Computed values

RPBE//rev-vdW-DF2 predicts that adsorbed CH2CHCHCH2 on the (111) surface of iridium (surface cell area 1.03 nm²) has an adsorption energy per adsorbate averaged over the adlayer, 1.0 per square nanometre, negative if bound of -1.03 eV, an adsorption energy per adsorbate averaged over the adlayer, 1.9 per square nanometre, negative if bound of -0.88 eV, an adsorption energy per adsorbate averaged over the adlayer, 2.9 per square nanometre, negative if bound of -0.69 eV and an adsorption energy per adsorbate averaged over the adlayer, 3.9 per square nanometre, negative if bound of -0.21 eV.